{"formula": "orthorhombic francium lithium gallium oxide Fr2Li3GaO4", "sg": "Ibam", "xc": "r2SCAN shifted to the HSE06 gap", "index of refraction for a-polarized light (589 nm)": 1.85, "refractive index at 589 nm for light polarized along b": 1.85, "refractive index at 589 nm for light polarized along c": 1.87}
{"formula": "orthorhombic Cu-Au-Al compound Cu3Au3Al2", "sg": "Pmmm", "xc": "r2SCAN", "Vzz at the Al nucleus [×10²¹ V/m²]": 0.41, "asymmetry parameter η of the Al EFG tensor": 0.97, "magnitude of CQ(Al) [MHz]": 1.44, "highest-frequency Al NQR line [MHz]": 0.383}
{"formula": "hexagonal Pt-Hf-Al compound Pt2HfAl", "sg": "P63/mmc", "xc": "r2SCAN", "interband contribution to ε2 at 3 eV": 16, "interband contribution to ε2 at 5 eV": 9.3}
{"formula": "triclinic NaPuSiS4", "sg": "P-1", "xc": "r2SCAN", "electron effective mass m* [mₑ]": 10.00}